CH2NH on Co/Si-terminated CoSi(100) / r2SCAN+rVV10//rev-vdW-DF2 (remark: the same calculation in rev-vdW-DF2 missed its lab check; the slab's lower magnetic state isn't used) / chemisorption or physisorption energy (negative if bound): -2.24 eV / formation energy E_f with respect to gaseous CH4, NH3 and H2: 0.44 eV
Hf(OEt)4 adsorbed on α-cristobalite SiO2(101) with 4.9 single silanols per nm², coverage 0.61 per nm², intact / rev-vdW-DF2//r2SCAN+rVV10 (remark: the same calculation in r2SCAN+rVV10 missed its lab check; counts from the monomer, though the vapour can be largely dimers; at best metastable, as a reacted form is lower in r2SCAN+rVV10) / E_slab+ads − E_slab − E_ads,free: -1.32 eV
Hf(OEt)4 adsorbed on Si(100)-(2×1), with one Cl on each dimer atom, coverage 0.42 per nm², intact / r2SCAN+rVV10 (remark: not checked against measurements; counts from the monomer, though the vapour can be largely dimers; at best metastable, as a reacted form is lower in r2SCAN+rVV10) / E_slab+ads − E_slab − E_ads,free: -0.67 eV
Al(CH3CH(CH2)CH3)Cl2(ads) on CoAl(110) terminated by a mixed Al/Co layer / RPBE//rev-vdW-DF2 (remark: the same calculation in rev-vdW-DF2 missed its lab check; some starts fell apart, so it may be short-lived) / chemisorption or physisorption energy (negative if bound): -0.50 eV / energy of formation from Al(s), CH4(g), HCl(g) and H2(g): 0.56 eV
HF on hydroxylated α-Al2O3(0001) with 15.3 bridging OH per nm², coverage 0.73 per nm², intact / rev-vdW-DF2//r2SCAN+rVV10 (remark: not checked against measurements) / E_slab+ads − E_slab − E_ads,free: -0.90 eV
OH/bixbyite-Y2O3(111) (clean surface), coverage 0.52 per nm², intact / r2SCAN+rVV10 (remark: not checked against measurements) / E_slab+ads − E_slab − E_ads,free: -2.50 eV
RuCp2 adsorbed on fluorinated wurtzite ZnO(10-10), with 11.9 F per nm², coverage 0.75 per nm², intact / rev-vdW-DF2//r2SCAN+rVV10 (remark: not checked against measurements; the surface is metastable, as it has a lower form; a bond of the surface opens) / E_slab+ads − E_slab − E_ads,free: -1.13 eV
atomic Cl adsorbed on Al-terminated θ-CuAl2(001) / RPBE//rev-vdW-DF2 (remark: the same calculation in rev-vdW-DF2 missed its lab check) / chemisorption or physisorption energy (negative if bound): -3.58 eV / energy of formation from HCl(g) and H2(g): -1.38 eV
adsorbed atomic Br on the Si termination of C54-TiSi2(111) with Si preadsorbed at 18.4 atoms nm⁻², 1.36 nm² cell / r2SCAN+rVV10//rev-vdW-DF2 (remark: the same calculation in rev-vdW-DF2 missed its lab check on clean surfaces; the surface itself rearranges; the layer rearranges into a lower form than its reference; an adsorbed state may be short-lived; the layer is metastable) / chemisorption or physisorption energy (negative if bound): -3.60 eV / shift in adsorption energy vs. the clean surface (positive if weaker): -0.70 eV
bare m-ZrO2(-111) with adsorbed RuO4, coverage 0.75 per nm², intact / r2SCAN+rVV10 (remark: not checked against measurements) / E_slab+ads − E_slab − E_ads,free: -1.33 eV
SiCl4/Ge(110):H, with each top-layer Ge bonded to a single H, coverage 0.74 per nm², intact / rev-vdW-DF2//r2SCAN+rVV10 (remark: not checked against measurements) / E_slab+ads − E_slab − E_ads,free: -0.28 eV
N2 on am-InGaZnO4 with a surface OH concentration of 6.9×10¹⁴ cm⁻², coverage 0.86 per nm², intact / RPBE-D3//r2SCAN+rVV10 (remark: not checked against measurements; one small patch, and a learned potential made the glass; the surface is metastable, as it has a lower form) / E_slab+ads − E_slab − E_ads,free: -0.19 eV
O2/Al-terminated RuAl(100) with an O precoverage of 16.7 nm⁻², 1.07 nm² cell / r2SCAN+rVV10//rev-vdW-DF2 (remark: the same calculation in rev-vdW-DF2 missed its lab check on clean surfaces; the surface itself rearranges; the layer rearranges into a lower form than its reference; it may split as it lands; the layer has a lower arrangement that the search missed) / chemisorption or physisorption energy (negative if bound): -2.96 eV / shift in adsorption energy vs. the clean surface (positive if weaker): 0.23 eV
NiCp2 adsorbed on Ni/Si-terminated NiSi(010) (axes b < a < c) / optB88-vdW//rev-vdW-DF2 (remark: the same calculation in rev-vdW-DF2 missed its lab check) / chemisorption or physisorption energy (negative if bound): -2.07 eV / formation energy with Ni(s), CH4(g) and H2(g) as reference states: 10.80 eV
H2 adsorbed on Mo(110) precovered with 2.3 PhEt per nm², 1.75 nm² cell, PhEt: ethylbenzene / rev-vdW-DF2 (remark: this method missed its lab check on clean surfaces; it may split as it lands) / chemisorption or physisorption energy (negative if bound): -0.42 eV
HCHO on the (110) surface of tungsten / optB88-vdW//rev-vdW-DF2 (remark: the same calculation in rev-vdW-DF2 missed its lab check) / chemisorption or physisorption energy (negative if bound): -2.38 eV / formation energy E_f with respect to gaseous CH4, H2O and H2: -0.12 eV
CH3C(CH2)NH2 on Al/Ni-terminated NiAl(110) / optB88-vdW//rev-vdW-DF2 (remark: the same calculation in rev-vdW-DF2 missed its lab check) / chemisorption or physisorption energy (negative if bound): -0.97 eV / formation energy E_f with respect to gaseous CH4, NH3 and H2: 2.25 eV
N2H4 on OH-terminated 4H-SiC(0001), all top-layer Si dangling bonds capped by OH, coverage 1.02 per nm², intact / r2SCAN+rVV10 (remark: not checked against measurements; an idealized termination) / E_slab+ads − E_slab − E_ads,free: -0.61 eV
CoCp2 adsorbed on β-Si3N4(0001) with 6.0 OH and 6.0 NH per nm², coverage 0.67 per nm², intact / r2SCAN+rVV10 (remark: not checked against measurements; the surface is metastable, as it has a lower form) / E_slab+ads − E_slab − E_ads,free: -0.59 eV
ZrCl4 on AlN(0001), top Al atoms three-quarters NH2-terminated and one-quarter NH3-terminated, coverage 1.00 per nm², intact / RPBE-D3//r2SCAN+rVV10 (remark: not checked against measurements; the slab has an unscreened polarization field) / E_slab+ads − E_slab − E_ads,free: -1.52 eV
N2H4 on O-capped TiN(111), one full O layer on the next layer's N sites, coverage 1.08 per nm², intact / r2SCAN+rVV10 (remark: not checked against measurements; an idealized termination) / E_slab+ads − E_slab − E_ads,free: -0.99 eV
HNMe2 adsorbed on bare monoclinic HfO2(-111), coverage 0.76 per nm², intact / r2SCAN+rVV10 / E_slab+ads − E_slab − E_ads,free: -1.68 eV
Ti(NMe2)4 adsorbed on Si0.5Ge0.5(100)-(2×1), with one H on each dimer atom, coverage 0.82 per nm², intact / rev-vdW-DF2//r2SCAN+rVV10 (remark: not checked against measurements; one random arrangement of the alloy) / E_slab+ads − E_slab − E_ads,free: -0.60 eV
Si2H6 adsorbed on Rh(111) with an Cl precoverage of 6.0 nm⁻², 1.01 nm² cell / r2SCAN+rVV10//rev-vdW-DF2 (remark: the same calculation in rev-vdW-DF2 missed its lab check on clean surfaces; it may split as it lands; the slab's lower magnetic state isn't used) / chemisorption or physisorption energy (negative if bound): -0.37 eV